Computed values

At the r²SCAN+rVV10 level, a C<sub>10</sub>H<sub>20</sub>CaN<sub>2</sub>O<sub>8</sub>S<sub>2</sub>(112) slab [P-1] (terminated by O over H, from the bulk band edges) shows a CBM depth below vacuum of 1.47 eV.